Computed values

[CCSD(T)//ωB97X-D3(BJ)] the gas-phase dissociative ionization e⁻ + P(NHMe)3 → P(NHMe)2 + NHMe⁺ (rearranged) + 2 e⁻ (remark: not checked against measurements): minimum energy thermochemically required for the reaction at 0 K = 9.27 eV
[PBE0-D3(BJ)/SMD//B3LYP-D4] aqueous cleavage of the B-O bond of [B(OH)F2-OSiH3]⁻ (a cluster model of borosilicate glass) by HF with H3O⁺, 3 additional explicit waters, 1 M preassociated etchant, dissociative mechanism (remark: this method missed its lab check): effective activation Gibbs energy at 25 °C (maximum rise above the lowest preceding minimum, reactants included) = 54.8 kJ mol⁻¹, common logarithm of the transition-state theory (TST) rate per bond per second with 1 molar pre-associated etchant at 25 °C = 3.2
[r²SCAN+rVV10] hydroxylated (101) face of α-cristobalite SiO2 with 4.9 OH nm⁻² present as single silanols, band of the symmetric C-H stretch of CH2 bonded to C and Ru (2 modes per cell) at the reacting site after the step O-H* + Ru(EtCp)(dmpd) → O-Ru(dmpd)* + EtCpH (dmpd = 2,4-dimethylpentadienyl), supercell cross-section 1.6 nm² (remark: not checked against measurements; the product may have lower forms): IIR per cell (E ⊥ surface) = 1.6 km/mol
[PBEsol ΔSCF on r²SCAN+rVV10 geometries] bare Co(0001), Ti atom (bonded to 4 Cl, and to Co of the surface) of intact adsorbed TiCl4, coverage 1.19 per nm² (remark: its lab check passed, but had no case like this; its calibration, in a metal, may not carry over; about the mean of a spin-split line; less sure for a transition metal in a compound): Ti 2p3/2 binding energy (referenced to the Fermi level, calibrated to one measured line) = 454.43 eV